First-principles data

Al2LaO6Y [Pmma], Pmma order with 33% unlike pairs | DFT (PBEsol) | calculated band gap Eg 4.0 eV
AuCu I, +1.6% uniaxial strain along [110], other dimensions held | rev-vdW-DF2 | calculated band gap Eg 0.0 eV
CPbY3 [Pm-3m], -1.6% biaxial strain in the (110) plane | hybrid DFT (HSE06) | calculated band gap Eg 0.0 eV
Co4Fe4Ge3Si [Pm] | HSE12s | calculated band gap Eg 0.0 eV